crystal & symmetry & theory & volume per atom [Å³ per atom] \\
\hline
Pd$_5$In$_2$Bi & I4/mmm, #139 & DFT (r2SCAN) & 17.5 \\
Sr$_2$CaMg$_2$ & P2$_1$/m, #11 & DFT (r2SCAN) & 39.6 \\
Cs3Ag3Sb2 & R-3m & r2SCAN+rVV10 & 36.2 \\
BaZnF$_6$ & R$\bar{3}$m, #166 & DFT (r2SCAN) & 14.0 \\
Fe$_2$(HPO$_3$)F$_2$ & Pnma, #62 & r2SCAN+U & 11.3 \\
SrSbS2I & P21/m & r2SCAN+rVV10 & 33.2 \\
CaNi$_2$(PO$_4$)$_2$ & C2/c, #15 & r2SCAN+U & 11.8 \\
Sr$_3$Mg$_4$Ga$_4$ & Immm, #71 & DFT (r2SCAN) & 25.8 \\
Tl2PdI4 & P4/mmm & r2SCAN+rVV10 & 39.5 \\
Ba$_3$CuFe$_2$O$_9$ & C2/m, #12 & r2SCAN+U & 12.6 \\
La$_4$SnCBi & Cmcm, #63 & DFT (r2SCAN) & 31.8 \\
CaMg3Al2 & C2/m & DFT (r2SCAN) & 23.0 \\
C$_9$H$_{12}$N$_6$OS & P$\bar{1}$, #2 & r2SCAN+rVV10 & 9.4 \\
Ta4BTe5 & C2/m & DFT (r2SCAN) & 23.1 \\
Na$_2$Fe$_2$OSe$_2$ & I4/mmm, #139 & DFT (r2SCAN) & 17.4 \\
Mg$_2$Pd$_8$As & Immm, #71 & DFT (r2SCAN) & 15.6 \\